Simulation summary

formula; system; functional; remark; solute energy at the most stable free-surface site on either side of the fracture, relative to substitutional solution in bulk Cu (negative = segregates) [eV]
Ag at the fcc Cu Σ13 (510)[001] symmetric tilt boundary; 0.98 nm² per solute atom; r2SCAN meta-GGA; not checked against measurements; -0.86